Calculated properties

Formula & Space group & System & Functional & Remark & Result \\
\hline
Ti2N & P42/mnm & Br trapped at a vacancy of Ti, Br next to 4 N and 5 Ti, including the vacancy's formation, Br taken from HBr with release of H2, removed Ti referred to the pure element & PBEsol on rescaled r2SCAN geometries & not checked against measurements & heat of solution without zero-point correction 4.60 eV; solution energy including r2SCAN zero-point energy 4.60 eV \\
niobium diboride & P6/mmm, No. 191 & Au_i center & r2SCAN meta-GGA & not checked against measurements; the ideal crystal is unstable in this method; it pushes an atom of B off its site & dissolution energy of Au, referenced to bulk Au 8.96 eV \\
iridium monosilicide & Pnma, No. 62 & Ge_i center & PBEsol on r2SCAN geometries & not checked against measurements; a lower, disordered structure isn't counted; it pushes an atom of Si off its site & dissolution energy of Ge, referenced to bulk Ge 2.48 eV \\
molybdenum mononitride & Pnma, No. 62 & Na_i center & PBEsol on r2SCAN geometries & not checked against measurements; the perfect host can distort, which makes this less sure; it pushes an atom of Mo off its site & dissolution energy of Na, referenced to bulk Na 8.38 eV \\
NiSi2 & Fm-3m & interstitial Ge & r2SCAN meta-GGA & not checked against measurements; it pushes an atom of Si off its site & dissolution energy of Ge, referenced to bulk Ge 4.88 eV \\
titanium disilicide & Cmcm, No. 63 & In_Si center, most stable of the symmetry-inequivalent sites & RPBE on r2SCAN geometries & not checked against measurements & solution energy of In relative to bulk In and bulk Si 1.39 eV \\
Ru-Al compound Ru2Al3 & I4/mmm, No. 139 & Br_i center, lowest-energy configuration, first shell of Br: 2 Al + 4 Ru, host Al no longer on lattice sites, Br chemical potential from Br2 gas & r2SCAN+rVV10 on rescaled r2SCAN geometries & not checked against measurements; the small cell strains the interstitial, raising its energy & heat of solution without zero-point correction 6.14 eV; solution energy including r2SCAN zero-point energy 6.18 eV \\
additional zinc atom in the amorphous W4N matrix & - & largest-void insertion with ionic relaxation, mean of the per-site values & PBEsol on r2SCAN geometries & not checked against measurements; a learned potential made the glass & E_sol (ref. bulk Zn) 0.78 eV \\
cobalt disilicide & Fm-3m, No. 225 & Ca_Co center, rich limits from the elemental reference phases or the onset of spontaneous vacancy formation, neglecting secondary compound phases & RPBE on r2SCAN geometries & not checked against measurements & solution energy of Ca under Co-rich conditions, relative to bulk Ca 4.73 eV; solution energy of Ca under Si-rich conditions, relative to bulk Ca 3.49 eV \\
additional ruthenium atom in the amorphous GeO2 matrix & - & defect charge +2, EF at mid-gap, mean over cells (lowest-energy site in each) & r2SCAN+rVV10 on r2SCAN geometries & not checked against measurements; a learned potential made the glass & E_sol (ref. bulk Ru) 2.55 eV; solution energy relative to a free Ru atom -4.12 eV \\
molybdenum phosphide & P-6m2, No. 187 & V_P–B complex, B coordinated by 6 Mo, vacancy formation energy included, referenced to α-rhombohedral B and elemental P & r2SCAN+rVV10 on rescaled r2SCAN geometries & not checked against measurements & heat of solution without zero-point correction 1.27 eV \\
platinum & Fm-3m, No. 225 & S_i center, lowest-energy site, S referenced to gas-phase S2 & RPBE on rescaled r2SCAN geometries & not checked against measurements; run without spin, though r2SCAN would give the crystal moments; the small cell strains the interstitial, raising its energy & heat of solution without zero-point correction 1.95 eV; solution energy including r2SCAN zero-point energy 2.02 eV \\
Ru-Ti compound RuTi & Pm-3m, No. 221 & Mg_Ru center & RPBE on r2SCAN geometries & not checked against measurements & solution energy of Mg relative to bulk Mg and bulk Ru 2.12 eV \\
titanium nitride & Fm-3m, No. 225 & Rh_i center & PBEsol on r2SCAN geometries & not checked against measurements & dissolution energy of Rh, referenced to bulk Rh 9.55 eV \\
ditungsten carbide & P-31m, No. 162 & Zn_W center, rich limits from the elemental reference phases or the onset of spontaneous vacancy formation, neglecting secondary compound phases & optB86b-vdW on r2SCAN geometries & not checked against measurements & solution energy of Zn under W-rich conditions, relative to bulk Zn 1.29 eV; solution energy of Zn under C-rich conditions, relative to bulk Zn 1.21 eV \\
diniobium nitride & P-31m, No. 162 & Sb_N center, most stable of the symmetry-inequivalent sites & PBEsol on r2SCAN geometries & not checked against measurements & dissolution energy of Sb with bulk Sb and N2 as reference states 9.01 eV \\
purple plague & Fm-3m, No. 225 & Mg_Au center, rich limits from the elemental reference phases or the onset of spontaneous vacancy formation, neglecting secondary compound phases & optB86b-vdW on r2SCAN geometries & not checked against measurements & solution energy of Mg under Au-rich conditions, relative to bulk Mg 2.93 eV; solution energy of Mg under Al-rich conditions, relative to bulk Mg 1.61 eV \\
an extra Rh atom in amorphous TeO2 & - & charge -1, Fermi level at mid-gap, mean over cells' lowest sites & HSE06 on r2SCAN geometries & not checked against measurements; a learned potential made the glass & solution energy relative to a free Rh atom -3.30 eV \\
an extra Zr atom in amorphous Si3N4 & - & charge +3, Fermi level at mid-gap, mean over cells' lowest sites & r2SCAN meta-GGA & not checked against measurements; a learned potential made the glass; the guest binds to a flaw of the glass in some cells & E_sol (ref. bulk Zr) 1.65 eV; solution energy relative to a free Zr atom -4.01 eV \\
TaN & P-62m & Zn on Ta's site, the lowest of the inequivalent sites & RPBE on r2SCAN geometries & not checked against measurements; may not be converged with the cell's size & solution energy of Zn relative to bulk Zn and bulk Ta 2.91 eV \\
tungsten carbide & P-6m2, No. 187 & Os_W center & PBEsol on r2SCAN geometries & not checked against measurements & solution energy of Os relative to bulk Os and bulk W 1.05 eV \\
isolated Ir atom dissolved in borosilicate glass (B/Si = 4/15) & - & defect charge +2, EF at mid-gap, mean over cells (lowest-energy site in each) & r2SCAN meta-GGA & not checked against measurements; the glass is a bond-switching model & E_sol (ref. bulk Ir) 8.01 eV; solution energy relative to a free Ir atom 0.90 eV \\
additional iridium atom in the amorphous Si2N2O matrix & - & for q = 0, averaged over cells with only the lowest-energy site of each counted & PBEsol on r2SCAN geometries & not checked against measurements; a learned potential made the glass; the guest binds to a flaw of the glass in some cells & E_sol (ref. bulk Ir) 2.50 eV; solution energy relative to a free Ir atom -5.87 eV \\
an extra Ir atom in amorphous MgAl2O4 & - & charge +1, Fermi level at mid-gap, mean over cells' lowest sites & DD-PBE0 on r2SCAN geometries & not checked against measurements; a learned potential made the glass & solution energy relative to a free Ir atom -3.03 eV \\
amorphous GeSe & - & one H2 molecule, at one cell's lowest site, centred 2.91 Å from the nearest atom of the undisturbed glass, closest contact H to Se 2.75 Å & r2SCAN on r2SCAN+rVV10 geometries & not checked against measurements; a learned potential made the glass & ΔE_sol (free gas → dissolved state, negative if exothermic) 0.09 eV \\
additional cobalt atom in the amorphous Ta2O5 matrix & - & for q = 0, averaged over cells with only the lowest-energy site of each counted & PBEsol on r2SCAN geometries & not checked against measurements; a learned potential made the glass; charge or spin leaves the guest in some cells; an electronic state is unsure; this method may prefer other sites & E_sol (ref. bulk Co) 2.15 eV; solution energy relative to a free Co atom -3.67 eV \\
NbSi2 & P6222 & Ru on Si's site & r2SCAN meta-GGA & not checked against measurements & solution energy of Ru relative to bulk Ru and bulk Si 1.91 eV \\
one Pt interstitial in FSG (SiOF) with 7% F & - & defect charge +2, EF at mid-gap, mean over cells (lowest-energy site in each) & DD-PBE0 on r2SCAN geometries & not checked against measurements; the glass is a bond-switching model & solution energy relative to a free Pt atom 0.71 eV \\
HfC & Fm-3m & Pd on Hf's site, rich limits set by the pure elements or spontaneous vacancies, ignoring other compounds & RPBE on r2SCAN geometries & not checked against measurements & solution energy of Pd under Hf-rich conditions, relative to bulk Pd 4.45 eV; solution energy of Pd under C-rich conditions, relative to bulk Pd 3.33 eV \\
additional lanthanum atom in the amorphous ZrSiO4 matrix & - & defect charge +2, EF at mid-gap, mean over cells (lowest-energy site in each) & HSE06 on r2SCAN geometries & not checked against measurements; a learned potential made the glass; charge or spin leaves the guest in some cells & solution energy relative to a free La atom -8.76 eV \\
RuSi & Pm-3m & Mn on Si's site & PBEsol on r2SCAN geometries & not checked against measurements; may not be converged with the cell's size & solution energy of Mn relative to bulk Mn and bulk Si 0.88 eV \\
trinickel silicide & Pm-3m, No. 221 & Al_i center & r2SCAN meta-GGA & not checked against measurements; a lower, disordered structure isn't counted; it pushes an atom of Ni off its site & dissolution energy of Al, referenced to bulk Al 3.01 eV \\